Simulation summary

r2SCAN ΔSCF on r2SCAN+rVV10 geometries predicts that an O atom (bonded to Ru) of intact adsorbed RuO4 on bare monoclinic HfO2(001) (coverage 0.95 per nm²) (remark: not checked against measurements; the surface is metastable, as it has a lower form; a bond of the surface opens) has an initial-state component of the O 1s binding energy shift with respect to O bound to Ru in gaseous RuO4 of 0.61 eV.
r2SCAN ΔSCF on r2SCAN+rVV10 geometries gives an O atom (in F4HO2W; bonded to H and O; donating an H bond to O) of the adsorbed product of the step O-WF5* + H2O2 → O-WF4(OOH)* + HF (earlier: WF6 binds at O-H and loses F as HF) on silanol-terminated SiO2 (α-cristobalite, (101) face) with 4.9 single ≡Si–OH sites per nm² (coverage 0.61 × 10¹⁴ cm⁻²) (remark: its lab check passed, but had no case like this; the product may have lower forms) an initial-state O 1s chemical shift referenced to the substrate signal of 1.94 eV.
r2SCAN ΔSCF on r2SCAN+rVV10 geometries gives an O atom (in CH3AlClO3; bonded to C and O; accepting an H bond from O) of the adsorbed product of the step O-AlMeCl* + O3 → O-AlCl(OOOMe)* (earlier: AlMe2Cl monomer binds at O-H and loses Me as CH4) on hydroxylated α-Al2O3(0001) surface with 15.3 bridging OH groups per nm² (coverage 0.73 × 10¹⁴ cm⁻²) (remark: its lab check passed, but had no case like this; the product may have lower forms) an initial-state O 1s chemical shift referenced to the substrate signal of 3.18 eV.
PBEsol ΔSCF on HSE06 geometries gives an O atom (bonded to 2 Ga at 1.84 to 1.86 Å and 1 Zn at 2.06 Å; 2.6 Å from the defect's centre; 3.3 Å into the amorphous InGaZnO4 from the interface) at an O vacancy with 2 N in place of 2 O beside it (charge +5; spin moment 1 μB; 4.0 Å into the amorphous InGaZnO4 from the interface) in a stack of amorphous SiO2 on an amorphous InGaZnO4 substrate (structural model 2) (remark: atoms' shifts narrowly missed their lab check; one small model of the interface; includes a wider rearrangement of the stack; an unsure alignment; atoms move off their sites; the defect has rebonded away from its first site) an initial-state component of the O 1s binding-energy shift, referenced to the average peak position inside the pristine a-InGaZnO4 of 1.14 eV and a total minus initial-state O 1s BE shift, both measured from the mean line inside the amorphous InGaZnO4 with the defect absent of 0.06 eV.
r2SCAN ΔSCF on r2SCAN+rVV10 geometries gives a surface O atom (bonded to O and 3 Ti; 1.8 Å below the adsorbate-free surface's top heavy atom) beside reacted F2 (split into 2 × F (on Ti)) on hydroxylated (001) surface of anatase TiO2 with 4.7 terminal OH groups per nm² (coverage 0.78 × 10¹⁴ cm⁻²) (remark: its lab check passed, but had no case like this; the real surface's full reconstruction is left out; other products may be lower) an initial-state O 1s chemical shift referenced to the substrate signal of 2.36 eV.
r2SCAN ΔSCF on r2SCAN+rVV10 geometries gives an O atom (in C6H17HfN2O; bonded to H and Hf, and to La of the surface; accepting an H bond from O) of the adsorbed product of the step O-Hf(NEtMe)3* + H2O → O-Hf(NEtMe)2(OH)* + HNEtMe (earlier: Hf(NEtMe)4 binds at O-H and loses NEtMe as HNEtMe) on hydroxylated (0001) surface of hexagonal La2O3 with 10.0 OH groups per nm² (coverage 0.83 × 10¹⁴ cm⁻²) (remark: not checked against measurements; one of several forms of this termination; the surface is metastable, as it has a lower form; the product may have lower forms) an initial-state term of ΔE_B(O 1s) relative to O attached to 2 H in H2O gas of -1.82 eV.
r2SCAN ΔSCF on r2SCAN+rVV10 geometries predicts that an O atom (bonded to C; O-C 1.14 Å; one of 5 alike) of intact adsorbed dicobalt hexacarbonyl tert-butylacetylene on Ge(100)-p(2×2) (clean, buckled dimers) (coverage 0.78 × 10¹⁴ cm⁻²) (remark: not checked against measurements; partly dissociated, with a bond stretched by over 18%) has an initial-state part of the O 1s shift (relative to O bonded to C in gaseous CCTBA) of 0.17 eV.
PBEsol ΔSCF on HSE06 geometries predicts that an O atom (bonded to 2 Si at 1.62 to 1.66 Å with an angle of 142°; 3.3 Å from the defect's centre; 0.9 Å into the amorphous SiO2 from the interface) at a Si dangling bond (backed by three Si, a centre of the Pb family) (charge 0; spin moment 1 μB; 0.8 Å into the Si0.75Ge0.25 from the interface) in a stack of SiO2/Si0.75Ge0.25(110) stack with the Si0.75Ge0.25 coherently strained to silicon (remark: atoms' shifts narrowly missed their lab check; one small model of the interface) has an initial-state component of the O 1s binding-energy shift, referenced to the average peak position inside the pristine a-SiO2 of 0.09 eV and a total minus initial-state O 1s BE shift, both measured from the mean line inside the amorphous SiO2 with the defect absent of -1.03 eV.
r2SCAN ΔSCF on r2SCAN+rVV10 geometries gives an O atom (in C2H3O2; bonded to C, and to Si of the surface; one of 2 alike) of reacted acetic acid (split into C2H3O2 (on Si) and H (on N)) on bare β-Si3N4(10-10) (coverage 0.76 per nm²) (remark: not checked against measurements; other products may be lower) an initial-state component of the O 1s binding energy shift with respect to O bound to C in gaseous AcOH of 3.83 eV.
r2SCAN ΔSCF on r2SCAN+rVV10 geometries predicts that an O atom (bonded to N, and to Zr of the surface) of intact adsorbed N2O on clean monoclinic ZrO2(-111) surface (coverage 0.75 × 10¹⁴ cm⁻²) (remark: not checked against measurements) has an initial-state component of the O 1s binding energy shift with respect to O bound to N in gaseous N2O of 0.86 eV.
PBEsol ΔSCF on HSE06 geometries gives an O atom (bonded to 1 Al at 1.82 Å and 2 Zr at 2.09 to 2.11 Å; 2.4 Å from the defect's centre; at the interface) at an O vacancy (charge +1; spin moment 1 μB; 1.8 Å into the amorphous ZrO2 from the interface) in a stack of non-crystalline ZrO2 layer over a non-crystalline Al2O3 underlayer (remark: atoms' shifts narrowly missed their lab check; one small model of the interface) an initial-state part of the defect-induced O 1s BE shift (same atom, with vs. without the defect) of 0.66 eV and a final-state contribution to the O 1s core-level shift relative to the same atom without the defect of -0.08 eV.
r2SCAN ΔSCF on r2SCAN+rVV10 geometries gives an O atom (bonded to 2 O) of intact adsorbed O3 on bare Si0.5Ge0.5(100) in the p(2×2) buckled-dimer reconstruction (coverage 0.82 × 10¹⁴ cm⁻²) (remark: not checked against measurements; one random arrangement of the alloy; at best metastable, as a reacted form is lower) an initial-state part of the O 1s shift (relative to O bonded to 2 O in gaseous O3) of -4.96 eV.